[HSE06] C₄H₉CuNO₃ in No. 14: theoretical smallest direct gap = 4.14 eV
[HSE06] CaYCuTe₂S in No. 63: theoretical smallest direct gap = 1.65 eV, theoretical Eg^SOC = 0.96 eV, theoretical Eg^dir (with SOC) = 1.46 eV